formula  symmetry  method  remark  lowest zone-centre optic mode frequency (negative when imaginary) [cm-1]
CaGaSn4  Immm  PET-OMat-S (machine-learned potential)  -  27.97
In7NP6  R3m  MACE-MPA-0 (machine-learned potential)  -  29.53
C7H4NiO2S7  C2/c  r2SCAN+D3(BJ)  -  32.34
PbNbF6  Fm-3m  PET-MAD-S 1.6 (machine-learned potential)  -  -52.42
Al2O7Si2  Fd-3m  r2SCAN meta-GGA  -  -206.2
CuNi2Sn  P4/mmm  DFT (PBEsol)  -  135.6
Ca4Pb2Zn  R-3m  PET-MAD-S 1.6 (machine-learned potential)  -  52.01
N5NbTi4  I4/mmm  SevenNet-0 (machine-learned potential)  -  -42.47
C10H16O5  P1  PET-OMAD-S+D3(BJ) (machine-learned potential)  doubtful: the cell isn't fully relaxed  53.13
BaPd2Zn  Pmmn  SevenNet-l3i5 (machine-learned potential)  -  43.16
Ti2Fe3Al  P4/mmm  DFT (PBEsol)  -  133.1
TlV5  Cmmm  DFT (PBEsol)  -  107.8
Fe8Ni3Pd2Rh3  Amm2  MACE-MPA-0 (machine-learned potential)  -  69.76
CuNiPt  P3m1  EAM (force field)  -  43.17
F6PbRh  R-3m  SevenNet-0 (machine-learned potential)  -  -56.94
Rb3SbTe4  I-43m  DFT (PBEsol)  -  26.50
Co4GaSc5  P4/mmm  SevenNet-l3i5 (machine-learned potential)  -  39.82
Ag2Mn3  I4/mmm  PET-OMat-S (machine-learned potential)  -  72.13
AlGaN4Sc2  I-4  MACE-MPA-0 (machine-learned potential)  -  196.5
NaO8ScW2  P-3m1  PET-OMAD-S (machine-learned potential)  -  39.05
WZr8  I4/mmm  r2SCAN meta-GGA  -  -58.07
HgMg4O5  I4/mmm  MACE-MPA-0 (machine-learned potential)  -  -110.0
Hf6N6TeS2  P-31m  HSE06 hybrid DFT  -  38.47
Ni2AgCu3Al2  R3m  SevenNet-l3i5 (machine-learned potential)  -  72.81